Calculated properties

lanthanum niobium rhenium oxide (LaNbReO6) (space group C2/m)
functional: DFT-r2SCAN
max. atomic moment: 1.20 μ_B
saturation magnetic polarisation J_s: 0.00 T
lowest energy among non-FM spin configurations, referenced to FM: -136 meV per magnetic atom